Calculated properties

Crystal	Case	Theory	Remark	Result
hydroxylated hexagonal La2O3(0001), with 10.0 OH per nm²	Si atom (in H2ISi; bonded to 2 H and I, and to O of the surface) of reacted SiH2I2 (split into H2ISi (on O) and I (on La)), coverage 0.83 per nm²	r2SCAN ΔSCF on r2SCAN+rVV10 geometries	not checked against measurements; one of several forms of this termination; the surface is metastable, as it has a lower form; other products may be lower	Si 2p3/2 core-level shift in the initial-state approximation, referenced to Si with 2 H and 2 I bonded neighbours in gaseous SiH2I2 -2.38 eV
α-cristobalite SiO2(101) with 4.9 single silanols per nm²	Si atom (in C6H18ClGaSbSi2; bonded to 3 C and Sb; one of 2 alike) of the adsorbed product of the step O-GaCl2* + Sb(SiMe3)3 → O-GaCl(Sb(SiMe3)2)* + SiMe3Cl (earlier: GaCl3 monomer binds at O-H and loses Cl as HCl), coverage 0.61 per nm²	r2SCAN ΔSCF on r2SCAN+rVV10 geometries	its lab check passed, but had no case like this; the product may have lower forms	Si 2p3/2 BE shift from the substrate line (initial-state part only) -2.05 eV